Q: What does r²SCAN+U+rVV10 give for Ni3 O15 Se4 (Cmcm)?
A: The shear modulus is 25 GPa and the Young's modulus is 67 GPa.

Q: What does r²SCAN+rVV10 give for Ca3 Cd1 Se4 (I4/mmm)?
A: The shear modulus is 35 GPa and the Young's modulus is 87 GPa.